Formula  Symmetry  Method  Result
PuNi4Au  F-43m, no. 216  r²SCAN  volume 14 Å³ per atom
Mn2RuAl  F-43m, no. 216  r²SCAN  volume 14 Å³ per atom
YZn  Cmcm, no. 63  r²SCAN  nearest neighbours (Zn–Zn) 2.69 Å; nearest neighbours (Y–Zn) 3.04 Å
C10H9ClN2O4  P21  r2SCAN+rVV10 shifted to the HSE06 gap  onset of direct absorption at 1 per μm 3.26 eV; calculated onset above band gap 0.01 eV; onset of direct absorption at 10 per μm 4.16 eV; direct absorption at 589 nm 0.00 per μm; efficiency of an ideal solar cell 0.5 μm thick by direct absorption 1.9 %